Calculated properties

* Ba2Al2Si3 (#12): r2SCAN meta-GGA bulk modulus K 47 GPa
* LaAuIn3 (#107): r2SCAN meta-GGA bulk modulus K 72 GPa
* Ca2MgNi4As3 (#115): r2SCAN meta-GGA bulk modulus K 102 GPa
* BaMn2(PO4)2 (R-3): r²SCAN+U bulk modulus K 72 GPa
* ordered Hf0.5Zr0.5S3 (#6): r²SCAN+rVV10 bulk modulus K 44 GPa
* C4H8BNaO4 (#15): r²SCAN+rVV10 bulk modulus K 14 GPa
* ScNi2Zn (Fm-3m): r2SCAN meta-GGA bulk modulus K 138 GPa
* TiTa2Ir (#40): r2SCAN meta-GGA bulk modulus K 234 GPa
* BaAg2SiTeSe3 (#1): r²SCAN+rVV10 bulk modulus K 36 GPa
* CeNi2Al5 (Immm): r2SCAN meta-GGA bulk modulus K 101 GPa
* sodalite-type Ca4Al6O12S (#217): r2SCAN meta-GGA bulk modulus K 95 GPa
* CrAu3 (#139): r2SCAN meta-GGA bulk modulus K 142 GPa
* SrZnCr(PO4)2 (P-1): r²SCAN+U bulk modulus K 89 GPa
* AgZnPO4 (#14): r2SCAN meta-GGA bulk modulus K 69 GPa
* Hf3AuN (Cmcm): r2SCAN meta-GGA bulk modulus K 184 GPa
* LaAlIrO6 (P-31c): r2SCAN meta-GGA bulk modulus K 152 GPa